Computed values

With an independent-particle absorption spectrum (r²SCAN+D4, shifted to HSE06's gap), we obtain for Sb2Te2Se (R3m) (gap: HSE06, wavelength: 589, thickness: 500) a calculated absorption onset relative to the band gap of 0.00 eV, a spread in the absorption edge across light polarizations of 0.01 eV, an α(589 nm) of 92.54 per μm and a theoretical maximum solar cell efficiency for a film 500 nm thick of 5.2 %.
With an independent-particle absorption spectrum (r²SCAN+rVV10, shifted to HSE06's gap), we obtain for NaSn3SbTe5 (R3m) (gap: HSE06, wavelength: 589, thickness: 500) a calculated absorption onset relative to the band gap of 0.19 eV, a spread in the absorption edge across light polarizations of 0.24 eV, an α(589 nm) of 92.71 per μm, a theoretical maximum solar cell efficiency for a film 500 nm thick of 4.4 %, an optical constant n at 589 nm of 5.44 and a Δn(589 nm) of 0.973.
With an independent-particle absorption spectrum (r²SCAN, shifted to HSE06's gap), we obtain for Sr2CoH5 (P4/nmm) (gap: HSE06, wavelength: 589, thickness: 500) a calculated absorption onset relative to the band gap of 0.20 eV, a spread in the absorption edge across light polarizations of 0.00 eV, an α(589 nm) of 13.22 per μm, a theoretical maximum solar cell efficiency for a film 500 nm thick of 25.9 %, an optical constant n at 589 nm of 1.89 and a Δn(589 nm) of 0.457.
With an independent-particle absorption spectrum (r²SCAN, shifted to HSE06's gap), we obtain for SrZrF6 (Cmme) (gap: HSE06, wavelength: 589, thickness: 500) a calculated absorption onset relative to the band gap of 0.16 eV, a spread in the absorption edge across light polarizations of 0.19 eV, an α(589 nm) of 0.00 per μm, a theoretical maximum solar cell efficiency for a film 500 nm thick of 0.0 %, an optical constant n at 589 nm of 1.54 and a Δn(589 nm) of 0.021.
Calculations on vacancy-ordered double perovskite Cs2SnI6 (gap: HSE06, wavelength: 589, thickness: 500) with an independent-particle absorption spectrum (r²SCAN+rVV10, shifted to HSE06's gap) yield a calculated absorption onset relative to the band gap of 0.49 eV, a spread in the absorption edge across light polarizations of 0.00 eV, an α(589 nm) of 7.42 per μm and a theoretical maximum solar cell efficiency for a film 500 nm thick of 16.4 %.
Calculations on Ca2MgP2 (Pnma) (gap: HSE06, wavelength: 589, thickness: 500) with an independent-particle absorption spectrum (r²SCAN, shifted to HSE06's gap) yield a calculated absorption onset relative to the band gap of 0.31 eV, a spread in the absorption edge across light polarizations of 0.32 eV, an α(589 nm) of 0.04 per μm, a theoretical maximum solar cell efficiency for a film 500 nm thick of 13.8 %, an optical constant n at 589 nm of 3.00 and a Δn(589 nm) of 0.010.
With an independent-particle absorption spectrum (r²SCAN+rVV10, shifted to HSE06's gap), we obtain for Rb2PdS6 (P42/m) (gap: HSE06, wavelength: 589, thickness: 500) a calculated absorption onset relative to the band gap of 0.49 eV, a spread in the absorption edge across light polarizations of 0.23 eV, an α(589 nm) of 0.00 per μm, a theoretical maximum solar cell efficiency for a film 500 nm thick of 10.8 %, an optical constant n at 589 nm of 2.60 and a Δn(589 nm) of 0.017.
With an independent-particle absorption spectrum (r²SCAN, shifted to HSE06's gap), we obtain for YBeScO4 (Pnma) (gap: HSE06, wavelength: 589, thickness: 500) a calculated absorption onset relative to the band gap of 0.18 eV, an optical constant n at 589 nm of 1.89 and a Δn(589 nm) of 0.055.
Calculations on TlPaS3 (Pm-3m) (gap: HSE06, wavelength: 589, thickness: 500) with an independent-particle absorption spectrum (r²SCAN+rVV10, shifted to HSE06's gap) yield a calculated absorption onset relative to the band gap of 0.00 eV, a spread in the absorption edge across light polarizations of 0.00 eV, an α(589 nm) of 0.00 per μm and a theoretical maximum solar cell efficiency for a film 500 nm thick of 18.8 %.
With an independent-particle absorption spectrum (PBE, shifted to HSE06's gap), we obtain for SmHoIn2O6 (Amm2) (gap: HSE06, wavelength: 589, thickness: 500) (remark: 4f levels left out) a calculated absorption onset relative to the band gap of 0.18 eV, a spread in the absorption edge across light polarizations of 0.60 eV, an α(589 nm) of 0.00 per μm, a theoretical maximum solar cell efficiency for a film 500 nm thick of 0.0 %, an optical constant n at 589 nm of 2.12 and a Δn(589 nm) of 0.090.
Calculations on Rb2Sc2SnSe5 (P21/m) (gap: HSE06, wavelength: 589, thickness: 500) with an independent-particle absorption spectrum (r²SCAN+rVV10, shifted to HSE06's gap) yield a calculated absorption onset relative to the band gap of 0.04 eV, a spread in the absorption edge across light polarizations of 0.69 eV, an α(589 nm) of 4.88 per μm, a theoretical maximum solar cell efficiency for a film 500 nm thick of 27.8 %, an optical constant n at 589 nm of 3.08 and a Δn(589 nm) of 1.242.
Calculations on KZn2PS (I4mm) (gap: G0W0, wavelength: 589, thickness: 500) with an independent-particle absorption spectrum (r²SCAN, shifted to G0W0's gap) yield a calculated absorption onset relative to the band gap of 0.09 eV, an optical constant n at 589 nm of 2.49 and a Δn(589 nm) of 0.166.
Calculations on Ba2NH (R-3m) (gap: HSE06, wavelength: 589, thickness: 500) with an independent-particle absorption spectrum (r²SCAN+rVV10, shifted to HSE06's gap) yield a calculated absorption onset relative to the band gap of 0.31 eV, a spread in the absorption edge across light polarizations of 0.00 eV, an α(589 nm) of 0.00 per μm, a theoretical maximum solar cell efficiency for a film 500 nm thick of 14.6 %, an optical constant n at 589 nm of 2.74 and a Δn(589 nm) of 0.009.
With an independent-particle absorption spectrum (PBEsol, shifted to HSE06's gap), we obtain for Pb2HgF6 (P31c) (gap: HSE06, wavelength: 589, thickness: 500) a calculated absorption onset relative to the band gap of 0.33 eV, an optical constant n at 589 nm of 1.97 and a Δn(589 nm) of 0.020.
Calculations on CsLu3As2Se2 (R-3m) (gap: HSE06, wavelength: 800, thickness: 500) with an independent-particle absorption spectrum (r²SCAN+rVV10, shifted to HSE06's gap) yield a calculated absorption onset relative to the band gap of 1.38 eV, a spread in the absorption edge across light polarizations of 0.12 eV, an α(800 nm) of 0.00 per μm, a theoretical maximum solar cell efficiency for a film 500 nm thick of 3.6 %, an optical constant n at 800 nm of 3.31 and a Δn(800 nm) of 0.265.
With an independent-particle absorption spectrum (r²SCAN+U, shifted to HSE06's gap), we obtain for Al3CrO6 (R3) (gap: HSE06, wavelength: 589, thickness: 500) a calculated absorption onset relative to the band gap of 0.08 eV, a spread in the absorption edge across light polarizations of 0.09 eV, an α(589 nm) of 0.00 per μm, a theoretical maximum solar cell efficiency for a film 500 nm thick of 0.0 %, an optical constant n at 589 nm of 1.85 and a Δn(589 nm) of 0.011.